Crystal & Space group & Case & Theory & Remark & Result \\
\hline
TaN & No. 225 & mode I cleavage on (111), interlayer spacing 1.27 Å at the cut, Ta termination on one face and N on the other & DFT (r2SCAN) & not checked against measurements; in r2SCAN the structure is unstable, or nearly so, even before it's strained; the slab has begun to turn into another phase & rigid W$_{sep}$ (both faces together, unrelaxed) 5.71 J/m2; rigid separation energy per cut bond 0.99 eV \\
In-Ga-Zn oxide (amorphous, 1:3:2 metal atomic ratio) & - & O atom (bonded to 2 Ga and 1 Zn; to 2 Ga and 2 Zn without the defect; 3.20 Å from the defect) at an O vacancy with one H 3.9 Å away (charge -1; as H on metal; the missing O was bonded to 1 Ga and 3 Zn; the metals nearest to the vacant site are Ga at 1.6 Å, Zn at 1.6 Å, Ga at 2.0 Å, Ga at 3.2 Å and Ga at 3.3 Å) & DFT (r2SCAN) & such values missed their lab check; a learned potential made the glass; it may ionize in a larger cell; metals trap two of the electrons, and in HSE06 such forms are almost never as stable as charge +1 & electric quadrupole coupling constant C_Q of the O-17 nucleus -3.71 MHz; quadrupolar asymmetry parameter η$_Q$ 0.68 \\
gaseous Sn(OMe)3 & - & name: trimethoxotin & binary-encounter-Bethe (BEB) theory on G0W0 levels//ωB97X-D3(BJ) & not checked against measurements & Maxwell-averaged electron ionisation rate coefficient ⟨σv⟩ at T$_e$ = 2 eV 4.4e-16 m³/s; Maxwell-averaged electron ionisation rate coefficient ⟨σv⟩ at T$_e$ = 3 eV 3.6e-15 m³/s; Maxwell-averaged electron ionisation rate coefficient ⟨σv⟩ at T$_e$ = 5 eV 2.4e-14 m³/s; Maxwell-averaged electron ionisation rate coefficient ⟨σv⟩ at T$_e$ = 10 eV 1.2e-13 m³/s \\
gaseous Mg(SiH3)Cp & - & - & ωB97X-D3(BJ) & - & dipole moment μ 2.15 D \\
a (001) superlattice of perovskite BaTiO3 and BaZrO3 & - & 1 and 1 cation planes in turn, stress-free, space group Pmc21, pseudocubic axes a ≤ b, single domain at 0 K and fixed strain & DFT (LDA) & the same calculation in r2SCAN+rVV10 missed its lab check; the cell is polar, so this may be a frozen ferroelectric's response & avg. static dielectric constant κ 41.6; out-of-plane static dielectric constant 57.4; static dielectric constant ε$_0$ in the a direction 33.7; static dielectric constant along b 33.7; c-axis static dielectric constant 57.4 \\
amorphous In-Zn-O with In:Zn = 1:2 & - & O atom (bonded to 1 In and 3 Zn; 3.79 Å from the defect) at interstitial H (charge -1; as a hydroxyl; nearest metals Zn at 2.3 Å, Zn at 2.5 Å, In at 2.6 Å, In at 2.6 Å and In at 2.8 Å) & DFT (r2SCAN) & such values missed their lab check; a learned potential made the glass; it may ionize in a larger cell; metals trap two of the electrons, and in HSE06 such forms are almost never as stable as charge +1; includes a lasting rearrangement of the glass & electric quadrupole coupling constant C_Q of the O-17 nucleus 1.31 MHz; quadrupolar asymmetry parameter η$_Q$ 0.86 \\
CO on the Al/Co-terminated (110) surface of CoAl at an initial AlCl coverage of 5.5 nm⁻² & - & surface cell area 0.91 nm² & optB88-vdW//rev-vdW-DF2 & the same calculation in rev-vdW-DF2 missed its lab check on clean surfaces & adsorption energy (negative values indicate binding) -2.21 eV; change in E$_{ads}$ with respect to the pristine surface (positive = less strongly bound) 0.02 eV \\
β-Si$_3$N$_4$(0001) with respective NH$_2$ and NH surface densities of 6.0 and 6.0 nm⁻² & - & reaction N-Zr(NMe2)3* + N2H4 → N-Zr(NMe2)2(NHNH2)* + HNMe2 (co-reactant's ligand exchange; following N-H* + Zr(NMe2)4 → N-Zr(NMe2)3* + HNMe2; the grafted Zr is bonded to one NH and one NH2 of the surface), 1.50 nm² supercell & transition-state theory on HSE06-D3(BJ)//r2SCAN+rVV10 & r2SCAN+rVV10 missed its lab check on barriers & common logarithm of the rate coefficient in s⁻¹ for reaction from the adsorbed state at T = 100 °C -0.7; common logarithm of the rate coefficient in s⁻¹ for reaction from the adsorbed state at T = 200 °C 2.2; common logarithm of the rate coefficient in s⁻¹ for reaction from the adsorbed state at T = 300 °C 4.1; common logarithm of the rate coefficient in s⁻¹ for reaction from the adsorbed state at T = 400 °C 5.4 \\
bare (101)-oriented anatase TiO$_2$ substrate & - & ordered monolayer of the phosphonic acid C12H24F3O3P (R-PO(OH)2 → RPO3H* + H*, R = 12,12,12-trifluorododecyl, H* on a surface anion), Γ = 3.88 molecules nm⁻², 3/cell & optB88-vdW on rev-vdW-DF2 geometries & not checked against measurements; protons moved, so the layer isn't quite the equation's product & monolayer formation energy per molecule from the uncoated substrate and the vapor (negative values favorable) -3.61 eV \\
fluorinated bixbyite Y$_2$O$_3$(111) surface (3.1 bridging F/nm²) & - & C atom (in C3H9Si; bonded to 3 H and Si; C-Si 1.87 Å; one of 2 alike) of reacted SiMe3Cl (split into C3H9Si (on O) and Cl (on Y)), at a coverage of 0.52/nm² & PBEsol ΔSCF on r2SCAN+rVV10 geometries & its lab check passed, but had no case like this; other products may be lower & C 1s binding energy (referenced to the vacuum level of the adsorbate-free surface, calibrated to one measured line) 289.41 eV \\
AlN & - & point defect Ir$_\text{Al}$, q = -1, S = 3/2, n$_{def}$ = 1×10²⁰ cm⁻³, without phonon–carrier scattering, orientational average & PBEsol (partly with r2SCAN force constants) + T-matrix and Boltzmann transport & the same calculation in r2SCAN missed its lab check on dopants that give free carriers; the defect's scattering is probably a little low; leaves out scattering by the defect's spin or reorientation & reduction in lattice thermal conductivity at room temperature 67 %; 300 K thermal resistivity rise due to defects 6.6 m K/kW \\
[Cu(C$_6$H$_5$N$_3$)$_2$(H$_2$O)$_2$]+ in aqueous media & - & tetrahedral, singlet, ligand bound by 2 ring N, protonated at ring N ×2; ligand, in any protonation state: benzotriazole & ωB97M-V/SMD//B3LYP-D4 with 12 explicit outer waters & - & total intrinsic atomic orbital (IAO) charge on the outer waters 0.17 e \\
O-vacancy–F complex near the interface of non-crystalline Al$_2$O$_3$ on SnO(001) & - & 2.7 angstroms inside the SnO from interface 1 & HSE06+D3(BJ) & one site in one model; one charge is only metastable; its depth differs with its charge; this method missed its lab check & +1/0 trap level above the SnO valence band edge 0.84 eV; +1/-1 trap level above the SnO valence band edge 0.83 eV; 0/-1 trap level above the SnO valence band edge 0.82 eV \\
Si0.5Ge0.5(100)-(2×1), with one Cl on each dimer atom & - & etch step (*Ge)2GeCl2 → the surface without it + GeCl2(g) (GeCl2 leaving; once the site has reacted with 1 HCl), at the Ge that starts bonded to Cl at 2.17, Cl at 2.18, Ge at 2.45 and Ge at 2.46 Å, whose 2.45 Å bond breaks, whose 2.46 Å bond breaks, 1.22 nm² cell & r2SCAN+rVV10 & this method missed its lab check on desorption; includes the strain of a crowded layer; one random arrangement of the alloy & net energy change of the reaction ending in isolated products 1.83 eV; E$_{des}$ of the gaseous product 0.51 eV \\
clean Pt(111) & - & reaction NMe2* + H* → HNMe2 (ligand's removal by adsorbed hydrogen; following HNMe2 → NMe2* + H*), 1.07 nm² surface cell & rev-vdW-DF2//r2SCAN+rVV10 & not checked against measurements; its electronic state is in doubt & ΔE to the non-interacting products (reaction energy) 0.73 eV; energy change of reaction up to the adsorbed products -0.71 eV; ΔE$_{des}$ of the gaseous product 1.44 eV \\
fluorinated monoclinic ZrO2(-111), with 18.0 F per nm² & - & ligand transfer F* + AlH(CH3)2 → H* + AlF(CH3)2, which hands H to a top Zr atom (originally bonded to 5 F and 3 O), 1.33 nm² cell & RPBE//r2SCAN+rVV10 & not checked against measurements; the product has a lower form; the starting site has a lower form; the surface is metastable, as it has a lower form & E$_{rxn}$, isolated reactants to isolated products 0.23 eV; energy change on desorption of the gaseous product 0.53 eV \\
bulk InSb (F-43m) in which 3.12% of the indium sites are occupied by aluminum (impurity density 4.5×10²⁰ cm⁻³) & - & ordered neutral dopants, r2SCAN+rVV10 lattice parameters of the pristine host, spin-orbit coupling neglected & LAK on r2SCAN geometries & the same calculation in HSE06 missed its lab check & calculated doped-minus-undoped band gap difference using the host-like band edges 0.020 eV \\
decomposition of surface-bound NH$_3$ to surface-bound NH$_2$ and H on Ru(10-15) with 8.9 coadsorbed NH per nm² & - & surface cell area 1.35 nm² & harmonic transition-state theory on r2SCAN+rVV10//rev-vdW-DF2 & the same calculation in rev-vdW-DF2 missed its lab check on clean surfaces' barriers & log10 of the forward rate coefficient in s⁻¹ at 200 °C 1.7; log10 of the forward rate coefficient in s⁻¹ at 300 °C 3.9; log10 of the forward rate coefficient in s⁻¹ at 400 °C 5.4; log10 of the reverse rate constant in s⁻¹ at 300 °C, per site at unit coverages -0.4; log10 of the unblocked reaction probability per gas-surface encounter at 300 °C (no blocking by the layer) -4.2 \\
C_i near the a-HfO$_2$/a-InGaZn$_4$O$_7$ interface & - & 4.5 Å into the amorphous InGaZn4O7 from interface 2, bonded to 3 O at charge +4, bonded to 1 Ga + 2 O at charge +2 & hybrid DFT (HSE06) & one site in one model; shallow levels aren't counted & energetically favored charge state with the Fermi level at the top of the valence band of amorphous InGaZn$_4$O$_7$ 4 e; charge state of lowest formation energy at the conduction band minimum of amorphous InGaZn$_4$O$_7$ 2 e \\
H$_3$O⁺-promoted hydrolysis of the Si–F bond of Si(OH)$_3$-F in aqueous acid & - & extra explicit waters: 4, etchant: 1 M, mechanism: associative & LC-ωPBE-D3(BJ)/SMD//B3LYP-D4 & this method missed its lab check; probably too high, as the hydronium must stay beside the bond & Gibbs free energy barrier at 25 °C (largest rise from the reactants or any preceding minimum) 89.1 kJ mol⁻¹; log10(k$_{Eyring}$/s⁻¹) per bond at 25 °C with 1 mol/L etchant -2.8 \\
Pbcn Hf$_{0.5}$Zr$_{0.5}$O$_2$ (100) slab in vacuum (6 cation layers) & - & top and bottom each with 1 replacement(s) of one O by 2 F per 30 Å² cell, alternating atomic layers of Hf and Zr, (hkl) in the 4.9 × 5.7 × 5.2 Å setting & HSE06 on r2SCAN+rVV10 geometries & this method missed its lab check; the k-mesh can miss a band edge & mean bulk-based ionization potential (IP) of the top and bottom surfaces 9.48 eV \\
In-Ga-Zn oxide (amorphous, 5:1:6 metal atomic ratio) & - & O atom (bonded to 2 In, 1 Ga and 1 Zn; 3.32 Å from the defect) at an O vacancy holding two H (charge +2; as one H on metal and a hydroxyl; the missing O was bonded to 2 In and 1 Ga; nearest metals Ga at 1.8 Å, In at 2.3 Å, In at 2.4 Å, Zn at 3.4 Å and Zn at 3.7 Å) & HSE06 on r2SCAN geometries & such values missed their lab check; a learned potential made the glass; the sign means little, as η is near 1 & electric quadrupole coupling constant C_Q of the O-17 nucleus -3.08 MHz \\
breaking of the Si-N bond of the SiN_x model cluster Si(NH$_2$)F$_2$-NHSiH$_3$ by the H$_3$PO$_4$/H$_3$O⁺ pair in water & - & microsolvated by 3 additional H2O, c(preassociated etchant) = 1 mol/L, competing associative path, not the lowest path found & ωB97M-V/SMD//B3LYP-D4 & this method missed its lab check; ωB97M-V's Si-N barriers are far below those from measured etch rates & Gibbs free energy barrier at 25 °C (largest rise from the reactants or any preceding minimum) 54.3 kJ mol⁻¹ \\
Mo$_3$Al & No. 223 & point defect Cu$_\text{Mo}$ & optB86b-vdW on r2SCAN geometries & not checked against measurements & Cu impurity formation energy, referenced to bulk Cu and bulk Mo 1.73 eV \\
clean NiSi(010) slab (Miller indices referred to the Pnma cell with b shortest) & - & B atom (bonded to 3 C, and to Si and Ni of the surface) of intact adsorbed BMe3, at a coverage of 0.89/nm² & r2SCAN ΔSCF on r2SCAN+rVV10 geometries & its lab check passed, but had no case like this; the thin slab distorts; the surface is metastable, as it has a lower form & E$_B$(B 1s) (E$_F$ = 0, calibrated to one experimental line) 189.22 eV \\
gaseous Te(SiMe3)Cl & - & name: chloro(trimethylsilyl)tellurium & G0W0@ωB97X-D3(BJ)//ωB97X-D3(BJ) & not checked against measurements & negative of the energy of occupied level 2 relative to vacuum, counted from the highest, degenerate levels grouped 9.6 eV; negative of the energy of occupied level 3 relative to vacuum, counted from the highest, degenerate levels grouped 11.4 eV; negative of the energy of occupied level 4 relative to vacuum, counted from the highest, degenerate levels grouped 11.9 eV; negative of the energy of occupied level 5 relative to vacuum, counted from the highest, degenerate levels grouped 12.6 eV; negative of the energy of occupied level 6 relative to vacuum, counted from the highest, degenerate levels grouped 14.0 eV; negative of the energy of occupied level 7 relative to vacuum, counted from the highest, degenerate levels grouped 14.3 eV \\
gaseous InCl(hfac) & - & name: chloro(hexafluoroacetylacetonato)indium & ωB97M-V//ωB97X-D3(BJ) & not checked against measurements & AIE 7.68 eV \\
OH⁻ attack on the Si-C bond of SiH-CH$_2$ at one corner of cage Si$_4$(CH$_2$)$_6$, the remaining corners capped with H, in water (cluster model of SiC) & - & 1 M etchant, +3 explicit H2O, direct reaction, no adduct formed & LC-ωPBE-D3(BJ)/SMD//B3LYP-D4 & this method missed its lab check & Gibbs energy change ΔG for forming the prereaction complex from the separated reactants at 25 °C 34.1 kJ mol⁻¹; Gibbs energy of the first transition state relative to the separated reactants (Si-O forms and Si-C breaks, 25 °C) 147.7 kJ/mol; Gibbs free energy of the intermediate (bond cleaved, new group on the central atom) relative to the separated reactants at 25 °C 133.1 kJ mol⁻¹; ΔG(separated reactants → TS2) at 25 °C (H transfer) 133.9 kJ mol⁻¹; G$_{rel}$ of the product complex (25 °C, reference: infinitely separated reactants) -55.0 kJ mol⁻¹ \\
Se-doped InAlP$_2$ (P4̅m2), 3.12% Se_P, 6.8×10²⁰ cm⁻³ & - & ordered-alloy model without spin-orbit coupling, periodic arrangement of neutral dopant atoms, undoped bulk r2SCAN cell dimensions & DFT (r2SCAN) & not checked against measurements & electron–dopant scattering potential (rms matrix element × cell volume) for states 1.11 Å⁻¹ apart and 0.14 eV from the band edge 73 eV Å³ \\
bilayer of a-Hf$_{0.5}$Zr$_{0.5}$O$_2$ on top of a-SiO$_2$ & - & O atom (bonded to 3 Hf at 1.99 to 2.27 Å; 3.3 Å from the defect's centre; 4.3 Å into the amorphous Hf0.5Zr0.5O2 from the interface) at interstitial H (charge -2; spin moment 1 μB; 4.5 Å into the amorphous Hf0.5Zr0.5O2 from the interface) in a stack & r2SCAN ΔSCF on HSE06 geometries & atoms' shifts narrowly missed their lab check; one small model of the interface; the mean of any spin-split line; includes a wider rearrangement of the stack & O 1s BE shift vs. the same atom without the defect -0.33 eV \\
amorphous Ga-Zn-O with Ga:Zn = 5:1 & - & O atom (neighbours Ga at 1.94 Å (which has 3 O), Zn at 2.01 Å (4 O), Ga at 2.03 Å (4 O), Ga at 2.05 Å (5 O); 2.3 Å from the defect) at an O vacancy (charge 0; the missing O was bonded to 3 Ga; nearest metals Ga at 1.5 Å, Ga at 1.6 Å, Ga at 2.1 Å, Ga at 3.6 Å and Ga at 3.7 Å), convolved with a 1 eV broadening function, energies calibrated on the observed peak of ZnO & r2SCAN with half a core hole & not checked against measurements; a learned potential made the glass & O K-edge XANES peak height (absolute cross section, peak 1 of 4) 1.36 Mb; cross section at the 2nd of 4 maxima in the O K-edge NEXAFS 0.91 Mb; photoabsorption cross-section σ at the 3rd of 4 O K-edge peaks 0.76 Mb; cross section at the 4th of 4 maxima in the O K-edge XANES 0.83 Mb \\
bare Co(0001) & - & O atom (bonded to H and C, and to Co of the surface) of intact adsorbed BuOH, coverage 1.19 per nm² & PBEsol ΔSCF on r2SCAN+rVV10 geometries & not checked against measurements & core-level O 1s binding-energy shift (relative to O bonded to H and C in gaseous BuOH, after adding the adsorbate-free surface's work function) -0.57 eV \\